compound & symmetry & case & functional & remark & result \\
\hline
an extra Mo atom in amorphous Nb2O5 & - & charge +5, Fermi level at mid-gap, mean over cells' lowest sites & r2SCAN+rVV10 on r2SCAN geometries & not checked against measurements; a learned potential made the glass & heat of solution relative to bulk Mo -4.88 eV; E_sol vs. isolated Mo atom -10.87 eV \\
non-crystalline In–Ga–Zn oxide with [In]:[Ga]:[Zn] = 2:1:1 & - & Zn atom (neighbours O at 1.92, 1.96, 2.05 and 2.16 Å; nearest metal In at 3.02 Å), quenched, defect-free, sample ID 2 & r2SCAN & not checked against measurements; a learned potential made the glass & Zn 1s binding energy shift in the initial-state approximation, relative to the Zn mean in the pristine film 0.19 eV \\
O3(a) → O2(a) + O(a) on the Rh(111) surface with a preadsorbed chlorine density of 6.0 atoms/nm² & - & lateral cell area: 1.01 nm² & r2SCAN+rVV10//rev-vdW-DF2 & not checked against measurements; an adsorbed state may be short-lived; it may split as it lands; the slab's lower magnetic state isn't used & energy of reaction with all species adsorbed separately -2.18 eV \\
aqueous [WO2F2(OH)(H2O)]⁻ ion & - & distorted octahedral structure, 2S + 1 = 1 & B3LYP-D4/C-PCM with no outer waters & - & highest harmonic frequency 3826 cm-1 \\
OH on fluorinated wurtzite ZnO(10-10) with 11.9 F/nm² & - & molecular adsorption, coverage 0.75 nm⁻² & r2SCAN+rVV10 & not checked against measurements; the gap nearly closes, so it's sensitive to the cell and method; the surface is metastable, as it has a lower form; a bond of the surface opens & adsorption energy E_ads (negative = exothermic) -1.64 eV \\
Si dangling bond (backed by two Ge and one O) with added F near the interface of HfO2/SiO2 on Si0.75Ge0.25(001) strained to Si & - & 0.4 Å into the Si0.75Ge0.25 from interface 4, lower (001) face of Si0.75Ge0.25 against SiO2 & HSE06 & one site in one model; the site was built around H, so may be tight; a lower structure may be missing; not checked against measurements & F binding energy at fixed charge state q = 0 (free-atom reference, positive = bound) 6.23 eV; energy released on binding a free F atom when EF lies at the top of the Si0.75Ge0.25 valence band 6.23 eV; energy released on binding a free F atom with the Fermi level in the middle of the Si0.75Ge0.25 band gap 6.23 eV; binding energy relative to an isolated F atom with the Fermi level at the conduction band minimum of Si0.75Ge0.25 (positive = bound) 6.01 eV \\
gas-phase dissociation MoCpH(CO)3⁻ (rearranged) → MoCp(CO)3 + H⁻ & - & - & ωB97M-V//ωB97X-D3(BJ) & not checked against measurements; far from the other functionals & ΔE of dissociation at 0 K 2.22 eV \\
AlMe3 adsorbed on β-Si3N4(0001) with 6.0 F and 6.0 NH per nm² & - & coverage 0.67 per nm², intact & CCSD(T)-corrected RPA+rSE//r2SCAN+rVV10 & not checked against measurements; counts from the monomer, though the vapour can be largely dimers; at best metastable, as a reacted form is lower in r2SCAN+rVV10 & adsorption energy E_ads (negative = exothermic) -0.64 eV \\
HfO2 in the centrosymmetric, antipolar orthorhombic Pbca structure & - & pinned to the (101) surface mesh of the polar phase at -1% biaxial strain, own lowest-energy film orientation & r2SCAN+rVV10 & not checked against measurements & shortest pseudocubic lattice parameter 4.968 Å; second-longest pseudocubic lattice parameter 5.038 Å; length of the longest pseudocubic cell edge 5.212 Å \\
4H-SiC (P63mc) at a substitutional N doping level of 7.6×10²⁰/cm³ (1.56% of C lattice sites) & - & periodically repeated neutral dopants, k site coordinated by 4 Si, r2SCAN lattice constants of the pristine host, site symmetry 3m, no SOC & HSE06 on r2SCAN geometries & this method missed its lab check; another form is close in energy, and other methods may prefer it & optical m* for n-type carriers 0.409 m0; intraband plasma frequency 1.60 eV \\
diamond cubic Si & Fd-3m & S on Si's site next to interstitial H, charge +1, C3v symmetry, local vibrational mode: the highest of 2, mainly a stretch of Si-H & RPBE at r2SCAN's lattice & - & ω_harm (64-site cell, 1 k-point) 1859 cm-1 \\
perovskite-structured SrHfO3 & - & (110) epilayer, +2% equibiaxial strain, Pnma, pseudocubic axes chosen so that a ≤ b & r2SCAN+rVV10 & not checked against measurements & unit cell parameter a 4.083 Å; lattice constant b 4.083 Å; unit-cell dimension c 4.157 Å; cell volume per formula unit 69.24 Å³; ⟨B–X–B⟩ angle (B = octahedral cation, X = bridging anion) 158.1 deg; maximum angular distortion of the unit cell from 90° 2.1 deg \\
WBr4(ads) → WBr3(ads) + Br(ads) on Si-terminated tetragonal WSi2(112) & - & - & optB88-vdW//rev-vdW-DF2 & the same calculation in rev-vdW-DF2 missed its lab check; the surface itself rearranges; the saddle has no imaginary mode on a rigid slab; the saddle is mainly another motion than the bond's breaking; further bonds break past the saddle & reaction barrier measured from the adsorbed reactant 0.04 eV \\
gas-phase reaction Zr(NMe2)3(OiPr) → Zr(NMe2)3 + OiPr & - & - & a collision-limit estimate on CCSD(T)//PBE0-D3(BJ) & not checked against measurements & log₁₀ of the upper-bound high-pressure-limit rate coefficient in s⁻¹ at 200 °C -35.9; log₁₀ of the upper-bound high-pressure-limit rate coefficient in s⁻¹ at 300 °C -26.3; log₁₀ of the upper-bound high-pressure-limit rate coefficient in s⁻¹ at 400 °C -19.5 \\
gas-phase ligand-exchange reaction Al(CH3)2Cl + Si2H6 → AlH(CH3)Cl + CH3SiH2SiH3 & - & - & ωB97M-V//ωB97X-D3(BJ) & not checked against measurements & enthalpy change from reactants to products at 298 K 9.3 kJ/mol; ΔG of reaction at 100 °C and 1 bar 5.1 kJ/mol; ΔG of reaction at 200 °C and 1 bar 3.7 kJ/mol; ΔG of reaction at 300 °C and 1 bar 2.4 kJ/mol; ΔG of reaction at 400 °C and 1 bar 1.0 kJ/mol \\
the gas-phase dissociative electron attachment e⁻ + Sn(allyl)2 → Sn(allyl) + allyl⁻ & - & - & ωB97M-V//ωB97X-D3(BJ) & not checked against measurements & thermochemical threshold at 0 K 1.33 eV \\
an extra Sr atom in amorphous Al2O3 & - & Fermi level at mid-gap & PBEsol on r2SCAN geometries & not checked against measurements; a learned potential made the glass & energetically favoured charge state 2 e \\
RhAl (rhodium aluminide) & Pm-3m, No. 221 & W_Al at the (110) APB, 1/2[1-11] translation, with the structure then moved off ideal parallel to the fault plane & RPBE on r2SCAN geometries & not checked against measurements & E_seg at the site nearest the fault plane, negative for binding -1.194 eV \\
gas-phase dissociative ionization e⁻ + SnMe3(iPr) → SnMe2(iPr) + CH3⁺ + 2 e⁻ & - & - & B2GP-PLYP-D3(BJ)//ωB97X-D3(BJ) & not checked against measurements & thermochemical threshold at 0 K 12.69 eV \\
pair of neutral Na and Tc atoms in vacuum & - & lowest-energy state found, ratio of the interatomic potential to the unscreened nuclear repulsion & scalar-relativistic r2SCAN & not checked against measurements & φ(r = 0.2 Å) 0.260; φ(r = 0.25 Å) 0.201; φ(r = 0.3 Å) 0.157; φ(r = 0.35 Å) 0.125; φ(r = 0.4 Å) 0.103; φ(r = 0.45 Å) 0.0849 \\
zinc-blende boron phosphide & F-43m, No. 216 & Mo atom occupying a B lattice site (Mo_B), q = +1, S = 2/2, without phonon–carrier scattering, n_def = 1×10²⁰ cm⁻³ & HSE06 (partly with r2SCAN force constants) + T-matrix and Boltzmann transport & the same calculation in r2SCAN missed its lab check on dopants that give free carriers; leaves out scattering by the defect's spin or reorientation; from a small supercell, whose images affect the defect strongly & lattice thermal conductivity reduction at 300 K 75 %; defect contribution to the thermal resistivity at 300 K 5.6 m K/kW \\
reaction Mo(PhEt)2* + O* → Mo(cyclo[C(CHCH3)CHCHCHCHCH])(PhEt)* + OH* on Mo(110) precovered with 4.6 O per nm² & - & 1.75 nm² cell, PhEt: ethylbenzene & harmonic transition-state theory on rev-vdW-DF2 & this method missed its lab check on clean surfaces' barriers; may be too fast, as any rise to the separated fragments isn't counted & log10 of the forward rate constant in site⁻¹ s⁻¹ at 200 °C and unit coverages -2.6; log10 of the forward rate constant in site⁻¹ s⁻¹ at 300 °C and unit coverages 0.1; log10 of the forward rate constant in site⁻¹ s⁻¹ at 400 °C and unit coverages 2.0 \\
the reaction CH2CHCHCH2* → CH2CHCHCH* + H* on Si-terminated tetragonal MoSi2(112) & - & - & rev-vdW-DF2 & - & transition-state C–H bond length for the bond being broken 1.50 Å; magnitude of the imaginary vibrational wavenumber at the saddle point, slab kept rigid 901 cm-1; net charge on the adsorbate at the saddle point (Bader partitioning) -1.64 e; zero-point vibrational energy correction to the forward reaction barrier -0.22 eV \\
Zr-doped Pca21 HfO2, 75% of cation sites, with (010)-layered dopants occupying adjacent cation planes in sequence & - & mechanically free, Zr24Hf8O64 cell, monodomain, long axis as 1, polarization as 3, sign of P taken from the fluorite reference & r2SCAN+rVV10 & not checked against measurements & second-order elastic constant C11 388 GPa; second-order elastic constant C22 397 GPa; second-order elastic constant C33 383 GPa; second-order elastic constant C23 128 GPa; second-order elastic constant C13 114 GPa; second-order elastic constant C12 151 GPa \\
fully oxygen-covered TiN(111), with the O adatoms extending the N sublattice and a third of them carrying H & - & C atom (bonded to 2 H, C and Ga; one of 3 alike) of intact adsorbed GaEt3, adsorption density 1.08 nm⁻² & RPBE ΔSCF on r2SCAN+rVV10 geometries & its lab check passed, but had no case like this; an idealized termination; the hole is probably overscreened in this small cell & C 1s core-level binding energy relative to EF (calibrated against one experimental peak) 284.16 eV \\
clean cubic TaN(100) in a distorted geometry & - & surface Ta atom (bonded to 5 N, and to N of the adsorbate; 0.6 Å below the adsorbate-free surface's top heavy atom) beside reacted N2O (split into N2 (on Ta) and O (on Ta)), adsorption density 0.65 nm⁻² & RPBE ΔSCF on r2SCAN+rVV10 geometries & its lab check passed, but had no case like this; the thin slab distorts; the surface is metastable, as it has a lower form; the slab is probably too thin, so it may be 0.4 eV off; other products may be lower & Ta 4f7/2 BE shift from the substrate signal -0.23 eV \\
gas-phase dissociative electron attachment e⁻ + CuCp(N2) → Cu(N2)⁻ + Cp & - & - & PBE0-D3(BJ)//ωB97X-D3(BJ) & not checked against measurements & thermochemical threshold at 0 K 2.20 eV \\
gaseous P(OMe) & - & name: methoxophosphorus & PBE0-D3(BJ)//ωB97X-D3(BJ) & not checked against measurements & IE_v 8.35 eV; IP_ad 8.03 eV; vertical electron affinity 0.51 eV; adiabatic electron affinity (EA_a) 0.62 eV; vertical detachment energy of the anion 0.71 eV \\
the gas-phase dissociative ionization e⁻ + P(OMe)3 → P(OMe)2 + OCH3⁺ (rearranged) + 2 e⁻ & - & - & r2SCAN-D4//ωB97X-D3(BJ) & not checked against measurements & thermochemical threshold at 0 K 11.10 eV \\
hydroxylated m-ZrO2(-111) with 4.5 bridging OH/nm² & - & reaction O-H* + Ru(EtCp)2 → O-Ru(EtCp)* + EtCpH (Ru(EtCp)2 = bis(ethylcyclopentadienyl)ruthenium) at a full inhibitor layer of (dimethylamino)trimethylsilane (bound by SiMe3(NMe2) + H* → SiC3H9* + C2H7N; 3.0 per nm²), A = 1.33 nm², P = 10 Pa & transition-state theory on rev-vdW-DF2//r2SCAN+rVV10 & not checked against measurements; from a constrained structure, not a true saddle; the final products' energy is unknown; with estimated vibrations & log10 of the site-normalised net rate (s⁻¹) at 150 °C, parallel reactions not considered -67.2; log10 of the site-normalised net rate (s⁻¹) at 250 °C, parallel reactions not considered -54.7; log10 of the site-normalised net rate (s⁻¹) at 350 °C, parallel reactions not considered -46.2 \\
wurtzite GaN & P63mc & C on Ga's site & r2SCAN & - & nearest-neighbour distance dNN of C (neighbour: N), charge +1 1.56 Å; off-centre displacement of the C atom at charge +1 0.01 Å \\
[Co(C4H4O6)(H2O)3] = [Co(C4H3O6)(H2O)3]⁻ + H⁺ in aqueous solution & - & ligand, in any protonation state: L-tartrate & r2SCAN-D4/SMD//B3LYP-D4 with 12 explicit outer waters & the same calculation in ωB97M-V/SMD missed its lab check; the method's mean absolute error on like measurements is 2.6 log units & pK_a at 25 °C 5.8 \\